Simulation summary

bare Mo(110), inhibitor layer of tris(dimethylamino)(methyl)silane (bound by SiMe(NMe2)3 → SiC5H15N2* + C2H6N*), 1.54 nm² cell by r2SCAN+rVV10 (remark: this method missed its lab check on layers' densities and losses) → saturation coverage, until sites run out or further molecules gain over 1.7 eV less than the first 1.3 molecules per nm²
diamond cubic elemental silicon, osmium at an interstitial site (Os_i), charge +1, spin 1/2, about D2d symmetry, nucleus: Si with 4 Si at 2.36 to 2.38 Å and 1 Os at 2.75 Å, 2.75 Å from the atom with the most spin, mean of 2 alike by r2SCAN on HSE06 geometries (remark: sensitive to the k-mesh; rough, as it's sensitive to the k-mesh; the isotropic part lacks core polarization) → ²⁹Si isotropic hyperfine coupling constant 8.95 MHz, anisotropic HF interaction constant b for ²⁹Si (defined by A∥ = a + 2b) -1.23 MHz
amorphous In-Ga-Zn oxide (In:Ga:Zn = 1:3:2), Zn atom (neighbours O at 1.93, 1.99, 2.06, 2.11 and 2.14 Å; nearest metal Ga at 2.81 Å; 4.71 Å from the defect) at an O vacancy (charge +1; the missing O was bonded to 2 Ga and 1 Zn; nearest metals Ga at 1.6 Å, Zn at 1.9 Å, Ga at 2.5 Å, Ga at 3.0 Å and In at 3.5 Å) by DFT (r2SCAN) (remark: a learned potential made the glass; it may ionize in a larger cell; this form is never the stable one in HSE06) → s contribution to the local spin moment in the PAW sphere 0.005 electrons, p-projected spin density integrated over the atomic PAW sphere 0.002 electrons, local d spin magnetization in the PAW sphere 0.001 electrons
gas-phase formation of MoHF5 and SiH3SiH2F from MoF6 and Si2H6 via ligand exchange by ωB97X-D3(BJ) → bond length r(Mo–F) (reactant 1, reacting bond) 1.82 Å, BO_Mayer(Mo–F) of the reacting bond in reactant 1 0.97, Mo Hirshfeld charge (first reactant) 1.15 e, length of the reacting Si–H bond in the second reactant 1.49 Å, BO_Mayer(Si–H) of the reacting bond in reactant 2 0.95, Hirshfeld atomic charge of Si at the reaction center in reactant 2 0.2 e
O vacancy that has trapped two H in amorphous In–Ga oxide of composition In:Ga = 1:1, n-type limit (EF at the CBM), references ½O2 and ½H2 by HISS (remark: a learned potential made the glass; not checked against measurements) → standard deviation of the formation energy over sites, charge state +2 0.38 eV, standard deviation of the formation energy over sites, charge state 0 0.31 eV
junction formed by inserting 7 atomic layers of hexagonal close-packed titanium (0001) between two (110) faces of body-centered cubic tungsten, listed bottom to top, 15:14:15 surface-cell match, strain ≤ 1.3%, close-packed rows parallel by DFT (r2SCAN) (remark: this method missed its lab check; an idealized interface) → Wad of the Ti/upper W interface 5.11 J/m2
amorphous indium gallium oxide with an atomic In:Ga ratio of 3:1, In atom (bonded to 6 O; 2.63 Å from the defect) at interstitial H (charge +1; as a hydroxyl; nearest metals Ga at 2.4 Å, In at 2.5 Å, Ga at 2.5 Å, In at 2.5 Å and In at 2.6 Å) by DFT (r2SCAN) (remark: not checked against measurements; a learned potential made the glass; the structure isn't a minimum in HSE06; without the cell's charged background, about 0.2 eV higher per unit of positive charge; with the core hole its sign may differ) → In 1s XPS binding energy shift (initial-state approximation) referenced to the mean of all In sites in the defect-free film 0.11 eV, initial-state ΔBE(In 1s) vs. the same atom without the defect 0.35 eV
CH2C(CH)C(CH2)CH2* on Al-terminated RuAl(100) by r2SCAN+rVV10//rev-vdW-DF2 (remark: the same calculation in rev-vdW-DF2 missed its lab check) → formation energy w.r.t. CH4(g) + H2(g) 6.90 eV